{"formula": "Y2Ni2SiTe", "sg": "R3m, no. 160", "xc": "PET-OMat-S (machine-learned potential)", "volume [Å3/atom]": 20.1}